{"formula": "Si3CGe2", "sg": "I-4m2", "xc": "PET-OMat-S (machine-learned potential)", "volume [Å³ per atom]": 17}